Computed values

Within DFT-PBEsol, HgIn2PbCl4 in C2/m, monoclinic is found to have an enthalpy of formation of -0.83 eV per atom. ordered In0.5Al2.5N2P in P3m1, trigonal was studied in DFT-PBEsol, where its enthalpy of formation equals -0.80 eV per atom. AgTaWMo in Pm, monoclinic was studied in DFT-PBEsol, where its enthalpy of formation equals 0.30 eV per atom. Within DFT-r2SCAN, Ga2AlB2As5 in Cm, monoclinic is found to have an enthalpy of formation of -0.20 eV per atom. CuNiSb2 in P-3m1, trigonal was studied in DFT-HSE06 (remark: doubtful: it includes the strain energy of another functional's geometry), where its enthalpy of formation equals -0.20 eV per atom. YInO2S in P4mm was studied in DFT-PBEsol, where its enthalpy of formation equals -2.24 eV per atom. SnSe2O6 in P21/c, monoclinic was studied in MACE-MPA-0 (machine-learned potential), where its enthalpy of formation equals -1.22 eV per atom. ordered BeSnP0.5As1.5 in C2, monoclinic was studied in optB88-vdW (remark: doubtful: it includes the strain energy of another functional's geometry), where its enthalpy of formation equals -0.22 eV per atom. Within WC, BaPb2MgO in P4/mmm, tetragonal is found to have an enthalpy of formation of -0.80 eV per atom. Within DFT-HSE06, Ta2VMoC4 in R3m is found to have an enthalpy of formation of -0.44 eV per atom. Within DFT-PBEsol, MgPtPdSi in Pmmm is found to have an enthalpy of formation of -0.66 eV per atom. Si3Ge2Sn in I-4m2, tetragonal was studied in OFR2, where its enthalpy of formation equals 0.07 eV per atom.